| crystal | space group | method | V/N [A^3/atom] |
|---|---|---|---|
| CsIn3Al2Te8 | #12 | r2SCAN+rVV10 | 34 |
| La3Ge2Cl3 | #12 | r2SCAN+rVV10 | 25 |
| MoO2F2·H2O | #11 | r²SCAN | 13 |
| Li2HgSiTe4 | #121 | HSE06 | 30 |